Calculated properties

1. clean Ge(111)-(2×2) with adatoms, reaction GaCl3(g) → GaCl2* + Cl* (dissociative adsorption; GaCl2 goes to the Ge rest atom and Cl to the Ge adatom) at an adatom and the nearest rest atom (bare Ge and bare Ge), slab model with a 1.66 nm² lateral cell: rev-vdW-DF2//r2SCAN+rVV10 (remark: not checked against measurements) adsorption energy before reaction (negative if bound) -1.62 eV, reaction energy (from the separated reactants to the product) -1.27 eV
2. monoclinic Ga2O3, tin substituting for gallium adjacent to zinc substituting for gallium, charge +1, spin 1/2, on the Ga site with 4 O at a mean 1.84 Å and the Ga site with 6 O at a mean 2.00 Å, about Cs symmetry, nucleus: O with 1 Zn at 2.02 Å and 2 Ga at 2.05 Å, with the most spin: hybrid DFT (HSE06) principal ¹⁷O hyperfine value (smallest in size) 77.3 MHz, principal ¹⁷O hyperfine value (middle in size) 77.9 MHz, principal ¹⁷O hyperfine value (largest in size) -309 MHz, core-polarization part of the isotropic ¹⁷O hyperfine coupling 110 MHz
3. amorphous In-Ga-Zn-O (In:Ga:Zn = 2:1:1), hydroxyl's O at interstitial H (charge +1): r2SCAN with half a core hole (remark: such values missed their lab check; a learned potential made the glass; some sites aren't minima in HSE06; some sites include a lasting rearrangement of the glass) shift of the onset of the O K-edge absorption (relative to the same atom without the defect, highest of 33 sites) 2.84 eV, scatter (1σ) of the shift of the onset of the O K-edge absorption (over 33 sites) 0.37 eV, shift of the onset of the O K-edge absorption (relative to the same atom without the defect, mean over the 7 sites where it's bonded to 2 In and 1 Zn) 1.84 eV, shift of the onset of the O K-edge absorption (relative to the same atom without the defect, mean over the 8 sites where it's bonded to 3 In) 2.17 eV, shift of the onset of the O K-edge absorption (relative to the same atom without the defect, mean over the 4 sites where it's bonded to 1 In, 1 Ga and 1 Zn) 2.09 eV, shift of the onset of the O K-edge absorption (relative to the same atom without the defect, mean over the 3 sites where it's bonded to 1 In and 2 Zn) 2.01 eV
4. indium zinc oxide (amorphous, 2 In per 1 Zn), In atom (bonded to 6 O at 2.13 to 2.38 Å), quenched structure 5, no defects: HSE06 on r2SCAN geometries (remark: such values missed their lab check, which had only other elements; a learned potential made the glass) quadrupole coupling C_Q of ¹¹⁵In 131 MHz
5. Al5Y3O12 garnet, arsenic substituting for yttrium: DFT (r2SCAN) distance from the As atom to its nearest neighbour, O (charge -2) 2.11 Å, displacement of the As atom from the lattice site (charge -2) 0.92 Å
6. ZrHfO4 [Pc], lanthanum substituting for hafnium adjacent to yttrium substituting for hafnium, polar orthorhombic phase, Hf and Zr in alternate (001) planes, charge 0, atom: Y with 8 O at 2.10 to 2.60 Å, part of the defect: PBEsol ΔSCF on r2SCAN geometries (remark: such values missed their lab check, which had only other elements) core-level Y 3d binding-energy shift (relative to Y on Hf's site at charge -1) 0.20 eV
7. bixbyite In2O3 [Ia-3], cobalt substituting for indium, In sublattice position coordinated by 6 O atoms, mean separation 2.18 Å, total spin magnetization 1 μB (charge state +1), 2 μB (charge state 0), metastable state of the 0 defect: hybrid DFT (HSE06) (remark: a lower electronic state was found; from an extrapolated curve; such barriers missed their lab check, and real ones can be far lower) classical capture barrier from the configuration-coordinate curves (electron capture at charge +1) 0.04 eV
8. α-cristobalite SiO2(101) slab with single (Q3) silanols at a coverage of 4.9 nm⁻², C atom (in C4H12NO3Si; bonded to 2 H, N and C; one of 2 alike) of the adsorbed product of the step O-SiH2(NEt2)* + O3 → O-SiH(NEt2)(OOOH)* (earlier: SiH2(NEt2)2 binds at O-H and loses NEt2 as HNEt2), areal coverage of 0.61 per square nanometer: r2SCAN on r2SCAN+rVV10 geometries (remark: the product may have lower forms) Bader charge of C (ground state) 0.33 e, Bader charge of C (with the core hole, counting its charge) -0.76 e, adsorbate's gain of Bader electrons with the core hole (which overstates the charge transfer) 0.08, range of the initial-state C 1s shifts over the like atoms (highest less lowest) 0.23 eV
9. AlSb [F-43m], Sb knock-on, one simulation of a primary knock-on atom with 4 bonds to aluminum, 0 K cell of 144 atoms, launched with 13.1 eV roughly 3° off [100] and 52° from head-on toward a bonded neighbor, launch line passing 2.0 Å from the aluminum atom 4.7 Å ahead: PBEsol on r2SCAN geometries (remark: not checked against measurements) energy stored in the relaxed damage 6.26 eV
10. amorphous In-Zn oxide (In:Zn = 1:2), Zn atom (bonded to 4 O; 3.95 Å from the defect) at an O vacancy with one H 3.9 Å away (charge -1; as H on metal; the missing O was bonded to 1 In and 3 Zn; the metals nearest to the vacant site are In at 1.7 Å, Zn at 1.8 Å, In at 2.4 Å, In at 2.5 Å and Zn at 3.2 Å): DFT (r2SCAN) (remark: such values missed their lab check; a learned potential made the glass; it may ionize in a larger cell; metals trap two of the electrons, and in HSE06 such forms are almost never as stable as charge +1; includes a lasting rearrangement of the glass) quadrupole coupling C_Q of ⁶⁷Zn 16.7 MHz, field-gradient asymmetry η 0.76
11. a-HfO2 (6.7 F/nm²), band of the antisymmetric Hf-F stretch of F bonded to two Hf (one mode per cell), computational cell 1.2 nm² in area: rev-vdW-DF2 (remark: such values missed their lab check in r2SCAN+rVV10; one small patch, and a learned potential made the glass) harmonic wavenumber 375 cm-1
12. CHCHCC(ads) → CHCC(ads) + CH(ads) on mixed-terminated (Si/Ti) Ti5Si3(0001): rev-vdW-DF2 (remark: the program warned about an electronic state; a much lower path may exist) C-C distance in the transition state (breaking bond) 1.92 Å, magnitude of the transition state's imaginary frequency (rigid slab) 336 cm-1, net Bader charge on the adsorbate in the transition state -3.54 e, zero-point correction to the forward barrier -0.10 eV
13. Re [P6_3/mmc], osmium on a lattice site: PBEsol on r2SCAN geometries (remark: not checked against measurements) solution energy (against bulk Os) -0.24 eV
14. A-La2O3, aluminum substituting for lanthanum adjacent to fluorine substituting for oxygen, charge state +1, at the O site with 6 La neighbors at 2.73 Å: DFT (r2SCAN) Bader charge of O (one atom 3.5 Å from the defect's centre) -1.37 e, Bader charge of O (mean over 2 atoms 3.6 Å from the defect's centre) -1.41 e, Bader charge of La (mean over 2 atoms 4.1 Å from the defect's centre) 2.10 e, Bader charge of La (one atom 4.3 Å from the defect's centre) 2.11 e, Bader charge of O (mean over 2 atoms 4.3 Å from the defect's centre) -1.37 e, Bader charge of La (mean over 2 atoms 5.0 Å from the defect's centre) 2.11 e
15. Y-substituted Pbca HfO2 (antipolar orthorhombic), Y/(all cations) = 6.25%, compensating O vacancy site fraction = 1.56%, -1% biaxial strain relative to the polar phase's (111) plane, lowest-energy orientation for this phase, one Hf30Y2O63 SQS cell: DFT (r2SCAN) (remark: not checked against measurements) energy relative to the polar Pca21 film -13.0 meV per formula unit
16. S on Si's site near the interface of pseudomorphic Si0.75Ge0.25 on Si(001), 2.1 Å into the Si0.75Ge0.25 from interface 1, at a site bonded to 4 Si: hybrid DFT (HSE06) (remark: one site in one model) net spin moment (charge state +2) 0.00 μB, length of the S atom's shortest bond, to Si (charge state +2) 2.413 Å, intrinsic atomic orbital (IAO) charge of the S atom (charge state +2) -0.08 e
17. the aqueous oxidation of the Si-Ge bond of SiH2(OH)-GeH3 (a cluster model of SiGe) by peracetic acid with HF, 3 further explicit waters, etchant at 1 mol/L, its parts already together, multistep oxidation: ωB97M-V/C-PCM//B3LYP-D4 (remark: this method missed its lab check) Gibbs energy of the reactant complex relative to the separated reactants (25 °C) 31.5 kJ/mol, Gibbs energy of the first transition state relative to the separated reactants (Si-F forms and 5 H transfers, 25 °C) 76.2 kJ/mol, Gibbs energy of the first intermediate relative to the separated reactants (adduct, 25 °C) 13.3 kJ/mol, Gibbs energy of the second transition state relative to the separated reactants (Si-O forms and H transfer, 25 °C) 75.1 kJ/mol, Gibbs energy of the second intermediate relative to the separated reactants (adduct, 25 °C) 73.5 kJ/mol, Gibbs energy of the third transition state relative to the separated reactants (Ge-O forms, Si-Ge breaks and O-O breaks, 25 °C) 92.5 kJ/mol
18. gaseous PCl2(OtBu), name: (tert-butoxy)dichlorophosphine: G0W0@ωB97X-D3(BJ)//ωB97X-D3(BJ) binding energy of occupied level 7 (counted from the highest, with levels of like energy grouped) 13.0 eV, binding energy of occupied level 8 (counted from the highest, with levels of like energy grouped) 13.1 eV, binding energy of occupied level 9 (counted from the highest, with levels of like energy grouped) 13.5 eV, binding energy of occupied level 10 (counted from the highest, with levels of like energy grouped) 13.6 eV, binding energy of occupied level 11 (counted from the highest, with levels of like energy grouped) 14.2 eV, binding energy of occupied level 12 (counted from the highest, with levels of like energy grouped) 14.4 eV
19. GaF3(01-12) surface at a six-coordinate site, reaction Ga* + 3 F* + 2 Hacac(g) → Ga vacancy + GaF(acac)2(g) + 2 HF(g) at a top Ga atom (originally bonded to 6 F), periodic surface cell, 2.01 nm² in area: ωB97M-V//r2SCAN+rVV10 (remark: r2SCAN+rVV10 missed its lab check on which materials etch) overall reaction energy per atom removed 3.21 eV
20. NH2/NH-terminated β-Si3N4(0001) (6.0 NH2 nm⁻², 6.0 NH nm⁻²), band of the antisymmetric N-H stretch of NH2 bonded to Hf (one mode per cell) at the reacting site before the step N-HfCl2(NH2)* + NH3 → N-HfCl(NH2)2* + HCl (earlier: HfCl4 binds at N-H and loses Cl as HCl, then NH3 replaces the grafted group's Cl with NH2, releasing HCl), computational cell 1.5 nm² in area: r2SCAN+rVV10 (remark: not checked against measurements) infrared intensity (per cell, field normal to the surface) 0.0 km/mol
21. reactant complex of the gas-phase protolysis Co(tmeda)Cl2 + H2O2 → Co(tmeda)(OOH)Cl + HCl, quartet; tmeda: tetramethylethylenediamine: PW6B95-D3(BJ)//ωB97X-D3(BJ) (remark: not checked against measurements) enthalpy at 298 K relative to the separated reactants -63.0 kJ/mol
22. AlN, silicon substituting for aluminum adjacent to an aluminum vacancy, charge -2, C1 symmetry, atom: the defect's Si, with 4 N as neighbours: DFT (r2SCAN) on-site force constant (stiffest axis, with all other atoms held) 41.9 eV/Å², on-site force constant (middle axis, with all other atoms held) 28.5 eV/Å², on-site force constant (softest axis, with all other atoms held) 26.1 eV/Å²
23. magnesium atom replacing nickel at the Σ3 [1-10](111) symmetric tilt grain boundary in NiAl of CsCl type, Ni substitutional site, 2.6 Å off the boundary plane, 1 solute/0.57 nm²: DFT (r2SCAN) (remark: not checked against measurements) segregation energy from a substitutional site in bulk NiAl (negative if bound) -0.32 eV
24. Gd,Si-codoped polar orthorhombic (Pca2_1) HfO2 with Gd on 12.5% and Si on 6.25% of the cation sites and compensating vacancies on 3.12% of the O sites, σ = 0, Hf26Gd4Si2O62 SQS (one configuration), lowest path found for P reversal of 32 f.u., no constraint on the path: HSE06 on r2SCAN+rVV10 geometries (remark: the polar phase is strongly distorted; 4f levels left out) calculated band gap (at the transition state) 5.55 eV